SiHBr₃* dissociation to SiHBr₂* + Br* at the (110) surface of tungsten was studied in harmonic transition-state theory on RPBE//rev-vdW-DF2 (remark: it probably has a faster way to split), where its log10 of the site-normalized backward rate constant in s⁻¹ at unit coverages, 300 °C equals -14.1 and its log10 of the reactive sticking coefficient at 300 °C equals -8.2. A C atom (bonded to H, 2 C and Ru; one of 4 alike) of intact adsorbed tricarbonyl(1,3-cyclohexadiene)ruthenium on hydroxylated monoclinic HfO2(-111), with 2.3 terminal OH and 2.3 bridging OH per nm² (coverage 0.76 per nm²) was studied in HSE06 ΔSCF on r2SCAN+rVV10 geometries (remark: not checked against measurements), where its core-level C 1s binding-energy shift (relative to C bonded to H, 2 C and Ru in gaseous Ru(chd)(CO)3, a mean over 4 such atoms) equals -0.58 eV. An oxygen–lithium defect pair (O_N–Li_Ga) in GaN (charge +1, spin 1, about C1 symmetry, nucleus: N with 3 Ga at 1.95 Å and 1 Li at 2.31 Å, with the most spin, mean of 2 alike) was studied in r2SCAN on HSE06 geometries, where its ¹⁴N quadrupole coupling constant e²qQ/h equals 3.18 MHz and its N↑ − N↓ in the atom's Voronoi cell equals 0.635 electrons. Within DD-RSH-CAM, substitutional sodium on the indium site in InAlP₂ [P-4m2, #115] (remark: not converged with the cell's size; a charge may not be stable) is found to have a (+/0) defect level above the top of the valence band of 0.41 eV and a donor ionization energy (+/0) of 1.96 eV. Within rev-vdW-DF2, interstitial S in the Rh(110) subsurface (1.6 S/nm², most stable site at a depth of 2.15–4.3 Å) (remark: metastable, as a structure with a displaced host atom lies lower) is found to have a max. host atom displacement of 0.37 Å and an energy cost of distorting the host lattice of 2.58 eV. Pt(CH2CHCH2)2 adsorbed on Si-terminated PtSi(011) (axes b < a < c) precovered with 15.8 Si per nm² (1.58 nm² cell) was studied in optB88-vdW//rev-vdW-DF2 (remark: the same calculation in rev-vdW-DF2 missed its lab check on clean surfaces; the surface itself rearranges; the search may have missed a lower arrangement of the layer; it binds differently on the clean surface), where its change in adsorption energy relative to the clean surface (positive = weaker binding) equals 0.79 eV. Within PBEsol on r2SCAN geometries, substitutional hafnium on the iridium site in IrAl [Pm-3m, #221] (remark: not checked against measurements; may not be converged with the cell's size) is found to have a defect formation energy of dissolved Hf, chemical potentials fixed by bulk Hf and bulk Ir of 2.73 eV. Within DFT (r2SCAN), Ni-site Be in amorphous Ni₅₀Ta₅₀ (sample mean, one value per site) (remark: a learned potential made the glass) is found to have a magnetic moment of Be of 0 μ_B and a d_min(Be–X), X = any neighbouring atom of 2.23 Å. Substitutional cobalt on the indium site in ZnInGaO₄ [R3m, #160] (ordered model, q = +1, S = 1/2, without phonon-carrier scattering, n_def = 1×10²⁰ cm⁻³, T = 300 K, within the RTA) was studied in r2SCAN + T-matrix and Boltzmann transport (remark: this method missed its lab check on dopants that give free carriers; the defect's scattering is probably a little low; leaves out scattering by the defect's spin or reorientation; the change in the bonds probably reaches beyond the atoms calculated; the real, disordered material conducts heat much less well), where its phonon frequency at 50% thermal conductivity accumulation equals 1.7 THz and its Λ_ph at 50% cumulative κ_ph equals 190 nm. Within binary-encounter-Bethe (BEB) theory on G0W0 levels//ωB97X-D3(BJ), gaseous CoEt(CO)4 (name: tetracarbonyl(ethyl)cobalt) (remark: not checked against measurements) is found to have an electron-impact ionisation rate coefficient for Maxwellian electrons at kT = 2 eV of 4.8e-16 m³/s, an electron-impact ionisation rate coefficient for Maxwellian electrons at kT = 3 eV of 3.5e-15 m³/s, an electron-impact ionisation rate coefficient for Maxwellian electrons at kT = 5 eV of 2.2e-14 m³/s and an electron-impact ionisation rate coefficient for Maxwellian electrons at kT = 10 eV of 1.3e-13 m³/s. Within r2SCAN molecular dynamics, the recoil ejection of S from the surface of surface obtained by adding 14.3 S atoms per nm² to bare Mo(110) (one trajectory with 6.231 eV imparted along the outward normal to the topmost atom, S, held to the surface by 1 S-Mo bond, 0.84 nm² surface cell at 0 K) is found to have a potential energy gained by the system at time 127.18 fs of 5.21 eV. Ba-substituted Ruddlesden-Popper Sr₄Ti₃O₁₀ (1 Ba on Sr sites per 2 f.u.) (stress-free, space group Amm2, the ideal Ruddlesden-Popper cell's axes a ≤ b) was studied in DFT (LDA) (remark: not checked against measurements), where its a-axis lattice constant equals 3.867 Å, its cell length b equals 3.867 Å, its c lattice parameter equals 27.812 Å, its unit-cell volume per formula unit (V/Z) equals 207.94 Å3 and its average bond angle at the anions bridging octahedra equals 178.7 °.